- Zn$_{3}$MnSe$_{4}$ (space group I-42m): r2SCAN meta-GGA bulk elastic modulus 62 GPa
- K2NHS2O6 (space group C2/c): r2SCAN meta-GGA mean net atomic charge of K from Bader analysis 0.90 e, mean net atomic charge of N from Bader analysis -1.58 e, mean net atomic charge of H from Bader analysis 0.50 e, mean net atomic charge of S from Bader analysis 3.93 e, mean net atomic charge of O from Bader analysis -1.43 e
- TlCuPuBr6 (space group C2/c): r²SCAN+U+rVV10 largest local spin moment inside an integration sphere 4.25 μB
- MgZrIrPt (space group F-43m): r2SCAN meta-GGA mean Mg Bader volume 5.2 Å3, mean Zr Bader volume 12.2 Å3, mean Ir Bader volume 25.3 Å3, mean Pt Bader volume 24.5 Å3